{"compound": "a bilayer of α-In2Se3-type Ga2S3 (fourfold side up) on α-In2Se3-type Ga2S3 (fourfold side down) in AbBcA AbCcA stacking", "system": "sites lettered from the bottom, anions in capitals", "method": "rev-vdW-DF2", "remark": "not checked against measurements; sensitive to the choice of valence shells", "energy relative to AbBcA BcAaB stacking [meV per unit cell]": 76.36, "interlayer distance between facing atomic planes [Å]": 3.724}
{"compound": "bilayer of α-In2Se3-type Ga2Se3 (fourfold side up) on α-In2Se3-type Ga2Se3 (fourfold side down) in AbBcA AbCcA stacking", "system": "sites lettered from the bottom, anions in capitals", "method": "HSE06-D3(BJ) on r2SCAN+rVV10 geometries", "remark": "not checked against measurements; sensitive to the layer spacing, which this method didn't relax", "energy relative to AbBcA BcAaB stacking [meV per unit cell]": 133.64}